Computed values

We ran r2SCAN+rVV10//rev-vdW-DF2 on an adlayer of atomic Cl on Mo/Si-terminated tetragonal MoSi2(110) (1.25 nm² cell) (remark: not checked against measurements; the surface itself rearranges) and found that its mean energy of formation per adsorbate from Cl₂(g) at 12.0 per nm² is -1.53 eV. When an O atom (of a hydroxyl; neighbours Ga at 1.86 Å (which has 4 O), Zn at 1.99 Å (4 O); H at 0.984 Å; 0.98 Å from the defect) at interstitial H (charge -1; as a hydroxyl; nearest metals Ga at 2.4 Å, Zn at 2.5 Å, Zn at 2.5 Å, Ga at 2.8 Å and In at 3.0 Å) in a-InGaZnO (In:Ga:Zn = 1:4:1) is calculated with LAK ΔSCF on r2SCAN geometries (remark: a learned potential made the glass; it may ionize in a larger cell; metals trap two of the electrons, and in HSE06 such forms are almost never as stable as charge +1; without the cell's charged background, about 0.2 eV higher per unit of positive charge), the O 1s core-level binding energy shift relative to the O average in the defect-free film is 1.30 eV. When Ta(NtBu)(NEt2)3 adsorbed on bare Co(0001) (not dissociated, surface concentration 0.68E14 cm-2) is calculated with rev-vdW-DF2 (remark: the same calculation in r2SCAN+rVV10 missed its lab check; partly dissociated, with a bond stretched by over 18%), the adsorbate binding energy Eb (more negative = stronger binding) is -1.56 eV. When Ag at the coincidence-site-lattice interface Cu(111)/bcc Ta(110) (1 solute per 0.78 nm², 14:10 surface unit cell match, twist angle 10.2°, Ta strain 3.1% and -2.7%) is calculated with GGA-PBEsol (remark: the same calculation in r2SCAN missed its lab check; an idealized interface, with no sites tried inside the Ta; the conductor would break within itself first), the Rice-Wang ΔW_sep per solute, solute retained on the cleaved Cu surface (< 0 embrittling) is -0.37 eV.